| formula | case | functional | remark | result |
|---|---|---|---|---|
| gaseous AsO2I | name: iododioxoarsenic | ωB97M-V//ωB97X-D3(BJ) | - | energy change on structural relaxation of the cation after vertical ionization -0.25 eV; change in anion energy upon geometry optimization from the neutral structure -1.35 eV |
| fluorinated (-111)-oriented slab of monoclinic ZrO2 with 18.0 × 10¹⁴ fluorine atoms per cm² | ligand transfer F* + GeCl4 → Cl* + GeFCl3, which hands Cl to a top Zr atom (originally bonded to 5 F and 3 O), lateral cell area of 1.33 nm² | transition-state theory on rev-vdW-DF2//r2SCAN+rVV10 | r2SCAN+rVV10 missed its lab check on barriers; a higher saddle may lie on the way; the products lie above the transition state; the starting site has a lower form; the surface is metastable, as it has a lower form | base-10 logarithm of the forward rate per unoccupied site in s⁻¹, from the gas at 1 Torr, 150 °C -8.0; base-10 logarithm of the forward rate per unoccupied site in s⁻¹, from the gas at 1 Torr, 250 °C -6.4; base-10 logarithm of the forward rate per unoccupied site in s⁻¹, from the gas at 1 Torr, 350 °C -5.2; base-10 logarithm of the forward rate constant in s⁻¹ at 150 °C, with the adsorbed state as the initial state -0.6; base-10 logarithm of the forward rate constant in s⁻¹ at 250 °C, with the adsorbed state as the initial state 1.7; base-10 logarithm of the forward rate constant in s⁻¹ at 350 °C, with the adsorbed state as the initial state 3.2 |
| bare TiN(100) slab | reaction [C2H3O2]* + Ru(EtCp)2 → EtCp* + [C2H3O2]Ru(EtCp)* (Ru(EtCp)2 = bis(ethylcyclopentadienyl)ruthenium) at a full inhibitor layer of acetic acid (bound by AcOH → C2H3O2* + ½ H2; 5.6 per nm²), lateral cell area: 1.78 nm² | r2SCAN+rVV10 | not checked against measurements; from a constrained structure, not a true saddle | ETS − E(separated reactants) 4.39 eV; activation energy Ea referenced to the adsorbed state 5.01 eV |
| the reaction SiClI* → SiCl* + I* on Co/Si-terminated CoSi(100) | - | optB88-vdW//rev-vdW-DF2 | the same calculation in rev-vdW-DF2 missed its lab check | intrinsic activation energy of the surface step, from the adsorbed reactant 0.18 eV |
| otherwise clean Si(001)-2×1 with one Ga atom at the other end of the first atom's dimer | reaction H* + H* → H2(g) (recombinative desorption) at neighbouring atoms of two dimers in one row (Si-H and Si-H), 2.36 nm² slab cell | rev-vdW-DF2//r2SCAN+rVV10 | not checked against measurements; a bare dimer is flat rather than buckled in some state; includes a rearrangement after desorption | energy cost of desorbing the gaseous product from the surface -0.16 eV |
| monoclinic hafnium dioxide | Mg_Hf, μ_tot(q = -1) = 1 μB, μ_tot(q = -2) = 0 μB | HISS | one charge is never the lowest (negative U); the carrier changes its orbital on the way; the host also self-traps holes; such barriers missed their lab check, and real ones can be far lower | Marcus activation energy for hole capture by the defect in charge state -2 0.00 eV |
| Si(111), with one CH3 on each top Si atom | etch step (*Si)3Si(CH3) + H2O(g) → (*Si)2Si(CH3)(OH) + *SiH (H2O breaking the Si-Si back bond), 1.15 nm² cell | r2SCAN+rVV10 | this method missed its lab check on barriers | forward barrier from the adsorbed state 2.69 eV; relative TS energy (separated reactants = 0) 2.56 eV; reverse activation energy 1.83 eV; ΔE‡_overall (maximum of Ej − Ei with state j after state i) 2.69 eV |
| amorphous In-Ga-Zn-O (In:Ga:Zn = 1:2:1) | Ga atom (bonded to 4 O at 1.80 to 1.86 Å), sample 2, generated by quenching, no defect introduced | r2SCAN with semicore states | such values missed their lab check; a learned potential made the glass | C_Q(⁷¹Ga) -13.5 MHz |
| reaction Rh(Me-amd)(CO)* → Rh(Me-amd)* + CO* on Si-terminated MnP-type RhSi(011) (axes b < a < c) | Me-amd: N,N'-dimethylacetamidinate | rev-vdW-DF2 | - | TS Rh···C distance (bond cleavage) 3.76 Å; imaginary frequency of the transition state (magnitude, rigid slab) 84 cm-1; total net Bader charge of the adsorbed species in the TS geometry -1.21 e; E_ZPE(TS) − E_ZPE(IS) -0.03 eV |
| a-Al2O3 with OH coverage of 7.2 nm⁻² | C atom (in a molecule with no bond to the surface; bonded to H, C and S; one of 2 alike) of intact adsorbed thiophene, 0.90 nm⁻² coverage | PBEsol ΔSCF on r2SCAN+rVV10 geometries | not checked against measurements; one small patch, and a learned potential made the glass; the surface is metastable, as it has a lower form; a bond of the surface opens | core-level C 1s binding-energy shift (relative to C bonded to H, C and S in gaseous thiophene) -0.91 eV |
| C2H2 adsorbate on the clean (111) surface of iridium | not dissociated, surface concentration 0.98E14 cm-2 | r2SCAN+rVV10 | this method missed its lab check | adsorption energy, negative when adsorption is favourable -3.21 eV |
| gaseous SnEt2 | name: diethyltin | ωB97M-V//ωB97X-D3(BJ) | not checked against measurements | vertical ionisation energy (VIE) 7.71 eV; adiabatic ionization potential 7.37 eV; EA_v 0.71 eV; EA_ad 0.80 eV; negative-ion vertical detachment energy 0.85 eV |
| Ag + H⁻ dissociation channel of gas-phase AgH⁻ | - | ωB97M-V//ωB97X-D3(BJ) | not checked against measurements | E_diss at 0 K 2.07 eV |
| bond scission of adsorbed CH3C(CH)O that gives CH3C(C)O* and H* on molybdenum (110) | - | r2SCAN+rVV10//rev-vdW-DF2 | not checked against measurements | ΔE_rxn (species adsorbed separately) -0.37 eV |
| Si42C10O64 model of amorphous silicon oxycarbide containing 9 at.% carbon and no hydrogen | reaction Si-C + HF → Si-F + H-C of one molecule with one Si-C bond, at one 1.89 Å bond picked as typical, with the attacked Si bonded to 2 O and 2 C, and the leaving C to 4 Si at angles of 82°, 112° and 120° to the bond, before the molecule comes | r2SCAN+rVV10 | the glass is a bond-switching model | atoms-in-molecules (AIM) charge on the Si undergoing attack 3.03 e; Bader charge on the leaving C atom -2.74 e |
| Si on the Mo site at the coincidence interface between tetragonal MoSi2(110) and N-terminated TaN(0001) in the WC structure | substituting for Mo 0.2 Å from the interface plane, towards the TaN, one antisite atom per 0.71 nm², matched at 4:9 surface cells, rotated by 0.1°, TaN strained by 2.8% and 2.5% | r2SCAN | not checked against measurements; an idealized interface, with no sites tried inside the TaN | ΔE_seg from a substitutional site in bulk MoSi2 (negative = attractive) -5.37 eV |